Computed values

compound, symmetry, case, theory, remark, result
YF3 surface with (010) orientation, -, "reaction Y(NH3)2* + 3 F* → Y vacancy + YF3(NH3)2(g) at a top Y atom (originally bonded to 8 F), 1.66 nm² surface cell", HSE06-D3(BJ)//r²SCAN+rVV10, not checked against measurements; a state may be metastable, desorption energy of the etch product 4.12 eV
the gas-phase dissociative electron attachment e⁻ + TaClBr2 → TaBr2⁻ + Cl, -, -, B2GP-PLYP-D3(BJ)//ωB97X-D3(BJ), not checked against measurements; a ground state's spin is unsure, thermochemical threshold energy at 0 K 3.04 eV
Au at the coincidence interface of Cu(111) with N-terminated TiN(111), -, "one solute atom per 0.66 nm², matched at 4:3 surface cells, rotated by 30°, TiN strained by -2.4% and -2.4%", DFT-PBEsol, "the same calculation in r2SCAN missed its lab check; an idealized interface, with no sites tried inside the TiN", Rice-Wang change in the work of separation per solute atom (negative if embrittling) (solute on the TiN fracture surface) 1.64 eV
the aqueous equilibrium [SnF5(H2O)]⁻ + F⁻ ⇌ [SnF6]²⁻ + H2O, -, -, ωB97M-V/SMD//B3LYP-D4 with no outer waters, this method missed its lab check; the method's mean absolute error on like measurements is 8.1 log units, log10 of the binding constant at 25 °C 17.6; standard Gibbs energy of reaction at 25 °C -100.3 kJ/mol
gas-phase reaction SiCl(CH3)3 + cyclo[NHSiH2NHSiH2] → Si(CH3)3(cyclo[NSiH2NHSiH2]) + HCl, -, second reactant: a molecular model of a silazane ring of two Si; surface modeled: silicon nitride, ωB97X-D3(BJ), -, Si-Cl distance (reacting bond in the first reactant) 2.08 Å; Si-Cl Mayer bond order (reacting bond in the first reactant) 1.09; Hirshfeld charge on the Si in the first reactant 0.39 e
RhSi, Pnma, point defect Al_{Rh}, PBEsol + defect scattering theory, "not checked against measurements; only the initial slope, as a whole at.% may add far less; may not be converged with the cell's size", residual resistivity in the dilute limit (averaged over directions) 168 μΩ cm per at.%
Al(CH3)2 adsorbed on Al-terminated Al3Ta(110), -, -, r²SCAN+rVV10//rev-vdW-DF2, the same calculation in rev-vdW-DF2 missed its lab check, "formation energy (against Al(s), CH4(g) and H2(g)) 0.72 eV"
amorphous SiO2 with one OH group per six Si atoms (Si36O75H6 model), -, "reaction Si-O + NH3 → Si-NH2 + H-O of one molecule with one Si-O bond, one bond selected for low ETS, r = 1.64 Å, CN(attacked Si) = 4 O, CN(leaving O) = 2 Si, θ(Si–O–Si) = 120°", PBE0-D3(BJ) on r²SCAN+rVV10 geometries, not checked against measurements; the glass is a bond-switching model, energy of the molecule beside the bond before it reacts (relative to the free gas and the empty glass) -0.60 eV
gaseous TiMe3, -, -, PBE0-D3(BJ), -, dipole moment 1.02 D; HOMO energy -5.66 eV; calculated HOMO-LUMO gap 4.39 eV; zero-point energy 264.2 kJ/mol; standard entropy at 298 K 382 J/(mol K); harmonic wavenumber of the strongest infrared band 586 cm-1
zinc-blende Ge0.5Si0.5, F-43m, "point defect F_{i}, modeled as ordered, q = -1 defects at 1E20/cm³, no phonon scattering by electrons or holes", HSE06 (partly with r²SCAN force constants) + T-matrix and Boltzmann transport, "the same calculation in r2SCAN missed its lab check on dopants that give free carriers; the real, disordered material conducts heat much less well", mean phonon-defect scattering rate from the force-constant change alone (0.5 THz) 0.0033 ns⁻¹; mean phonon-defect scattering rate from the force-constant change alone (1 THz) 0.057 ns⁻¹; mean phonon-defect scattering rate from the force-constant change alone (1.5 THz) 0.34 ns⁻¹; mean phonon-defect scattering rate from the force-constant change alone (2 THz) 1.6 ns⁻¹; mean phonon-defect scattering rate from the force-constant change alone (3 THz) 26 ns⁻¹; mean phonon-defect scattering rate from the force-constant change alone (4 THz) 18 ns⁻¹
*SiIN(CH3)2 → *N(CH3)2 + *SiI on the Si-terminated (110) facet of Mo3Si, -, -, optB88-vdW//rev-vdW-DF2, not checked against measurements, reaction energy (each species adsorbed separately) 0.33 eV
gaseous Sb(SiH3)2, -, name: bis(silyl)antimony, ωB97X-D3(BJ), -, Hirshfeld charge on the Sb atom 0.04 e; Hirshfeld charge on each silyl ligand -0.02 e; Hirshfeld spin population on the Sb atom 0.85; Hirshfeld spin population on each silyl ligand 0.08
CO2 adsorbed on Ru(0001) already carrying 9.8 O adatoms per square nanometre, -, surface cell area 1.02 nm², r²SCAN+rVV10//rev-vdW-DF2, the same calculation in rev-vdW-DF2 missed its lab check on clean surfaces, adsorption energy (negative if bound) -0.29 eV
amorphous Si3N4 with 4.3 NH2 and 4.3 NH per nm², -, "dimethylbis(methylcyclopentadienyl)hafnium adsorbed on a full inhibitor layer of acetic acid (bound by AcOH + NH2* → C2H3O2* + NH3; 4.3 per nm²), less one molecule per cell,, 1.16 nm² cell", rev-vdW-DF2//r²SCAN+rVV10, not checked against measurements; crowded by its periodic images; one patch of a glass that a learned potential made; the slab has a lower form, molecular adsorption energy (negative if bound) -0.84 eV
"layered hexagonal Al0.83Sc0.17N doped with 16.7 cat% In, held flat", -, "fully relaxed Al32Sc8In8N48 supercell, one special quasi-random structure", DFT-PBEsol, not checked against measurements, energy relative to the wurtzite phase 183.1 meV per formula unit
CH2C on Al/Ni-terminated NiAl(110), -, -, rev-vdW-DF2, this method missed its lab check, formation energy (against CH4(g) and H2(g)) 2.65 eV